Simulation summary

## Cu2CdGeSTe3 (space group Cm)
HISS results
effective mass of electrons: 0.25 m_0